{"compound": "antiferrodistortive O3SrTi", "system": "vacancy on the Ti sublattice, charge -1, spin 1/2, about C1 symmetry, nucleus: Sr with 12 O at 2.50 to 2.94 Å, 2.5 Å from the atom with the most spin", "method": "DD-PBE0 on HSE06 geometries", "remark": "this charge is never the stable one; the state is in doubt; some of the distortion may be the host's own; the isotropic part lacks core polarization", "isotropic HFC of ⁸⁷Sr [MHz]": 0.75, "axial part (A∥ − A_iso)/2 of the ⁸⁷Sr hyperfine interaction [MHz]": -0.40}